Computed values

| formula | theory | remark | result |
|---|---|---|---|
| melt-quenched amorphous Ge0.36Se0.31Sb0.18Si0.15 | r2SCAN+rVV10 | a learned potential made the glass | harmonic phonon specific heat at 100 K 0.207 J/g·K; harmonic phonon specific heat at 150 K 0.253 J/g·K; harmonic phonon specific heat at 200 K 0.278 J/g·K; harmonic phonon specific heat at 250 K 0.293 J/g·K; harmonic phonon specific heat at 300 K 0.301 J/g·K; harmonic phonon specific heat at 400 K 0.311 J/g·K |
| melt-quenched amorphous Fe0.56B0.22P0.22 | r²SCAN | a learned potential made the glass | harmonic phonon specific heat at 100 K 0.241 J/g·K; harmonic phonon specific heat at 150 K 0.356 J/g·K; harmonic phonon specific heat at 200 K 0.431 J/g·K; harmonic phonon specific heat at 250 K 0.480 J/g·K; harmonic phonon specific heat at 300 K 0.513 J/g·K; harmonic phonon specific heat at 400 K 0.552 J/g·K |
| melt-quenched amorphous Sn0.55In0.39W0.06O1.86 | r2SCAN+rVV10 | a learned potential made the glass | harmonic phonon specific heat at 500 K 0.424 J/g·K; harmonic phonon specific heat at 600 K 0.438 J/g·K |
| melt-quenched amorphous Hf0.58La0.23Si0.14Al0.05O1.86 | r2SCAN+rVV10 | a learned potential made the glass | harmonic phonon specific heat at 100 K 0.137 J/g·K; harmonic phonon specific heat at 150 K 0.200 J/g·K; harmonic phonon specific heat at 200 K 0.249 J/g·K; harmonic phonon specific heat at 250 K 0.286 J/g·K; harmonic phonon specific heat at 300 K 0.313 J/g·K; harmonic phonon specific heat at 400 K 0.349 J/g·K |
| a-Zr-Cu (50 at.% Cu, balance Zr) | r²SCAN | a learned potential made the glass | harmonic phonon specific heat at 500 K 0.317 J/g·K; harmonic phonon specific heat at 600 K 0.319 J/g·K |
| amorphous Si91C9 at 2.411 g/cm³ | r2SCAN+rVV10 | a learned potential made the glass | harmonic phonon specific heat at 500 K 0.848 J/g·K; harmonic phonon specific heat at 600 K 0.872 J/g·K |
| a-Fe0.6B0.2P0.12Co0.08 | r²SCAN | a learned potential made the glass | harmonic phonon specific heat at 500 K 0.530 J/g·K; harmonic phonon specific heat at 600 K 0.540 J/g·K |
| amorphous Sb20As13Se56S11 | r2SCAN+rVV10 | a learned potential made the glass | harmonic phonon specific heat at 500 K 0.299 J/g·K; harmonic phonon specific heat at 600 K 0.301 J/g·K |
| melt-quenched amorphous Si0.42Al0.4Zr0.18O1.8 | r2SCAN+rVV10 | a learned potential made the glass | harmonic phonon specific heat at 100 K 0.230 J/g·K; harmonic phonon specific heat at 150 K 0.370 J/g·K; harmonic phonon specific heat at 200 K 0.487 J/g·K; harmonic phonon specific heat at 250 K 0.583 J/g·K; harmonic phonon specific heat at 300 K 0.660 J/g·K; harmonic phonon specific heat at 400 K 0.772 J/g·K |
| amorphous Si45Y35B20 oxynitride with 20% N | r2SCAN+rVV10 | a learned potential made the glass | harmonic phonon specific heat at 100 K 0.224 J/g·K; harmonic phonon specific heat at 150 K 0.341 J/g·K; harmonic phonon specific heat at 200 K 0.437 J/g·K; harmonic phonon specific heat at 250 K 0.515 J/g·K; harmonic phonon specific heat at 300 K 0.579 J/g·K; harmonic phonon specific heat at 400 K 0.673 J/g·K |
| melt-quenched amorphous silicon boron aluminum barium oxynitride (B/(Si+B+Al+Ba) = 0.17, Al/(Si+B+Al+Ba) = 0.09, Ba/(Si+B+Al+Ba) = 0.06, N/(N+O) = 0.21) | r2SCAN+rVV10 | a learned potential made the glass | harmonic phonon specific heat at 100 K 0.236 J/g·K; harmonic phonon specific heat at 150 K 0.370 J/g·K; harmonic phonon specific heat at 200 K 0.487 J/g·K; harmonic phonon specific heat at 250 K 0.587 J/g·K; harmonic phonon specific heat at 300 K 0.671 J/g·K; harmonic phonon specific heat at 400 K 0.801 J/g·K |
| amorphous Si33Se67 | r2SCAN+rVV10 | a learned potential made the glass | harmonic phonon specific heat at 500 K 0.383 J/g·K; harmonic phonon specific heat at 600 K 0.388 J/g·K |
| melt-quenched amorphous silicon aluminum oxynitride (Al/(Si+Al) = 0.21, N/(N+O) = 0.7) | r2SCAN+rVV10 | a learned potential made the glass | harmonic phonon specific heat at 100 K 0.183 J/g·K; harmonic phonon specific heat at 150 K 0.338 J/g·K; harmonic phonon specific heat at 200 K 0.481 J/g·K; harmonic phonon specific heat at 250 K 0.604 J/g·K; harmonic phonon specific heat at 300 K 0.708 J/g·K; harmonic phonon specific heat at 400 K 0.864 J/g·K |
| melt-quenched amorphous Si-N (9 at.% N, balance Si, 2.351 g/cc) | r2SCAN+rVV10 | a learned potential made the glass | harmonic phonon specific heat at 500 K 0.844 J/g·K; harmonic phonon specific heat at 600 K 0.868 J/g·K |
| amorphous Si43La24Nb19Bi14 oxide | r2SCAN+rVV10 | a learned potential made the glass | harmonic phonon specific heat at 100 K 0.186 J/g·K; harmonic phonon specific heat at 150 K 0.266 J/g·K; harmonic phonon specific heat at 200 K 0.328 J/g·K; harmonic phonon specific heat at 250 K 0.377 J/g·K; harmonic phonon specific heat at 300 K 0.415 J/g·K; harmonic phonon specific heat at 400 K 0.468 J/g·K |
| melt-quenched amorphous Ge0.48Se0.32Te0.2 | r2SCAN+rVV10 | a learned potential made the glass | harmonic phonon specific heat at 500 K 0.287 J/g·K; harmonic phonon specific heat at 600 K 0.288 J/g·K |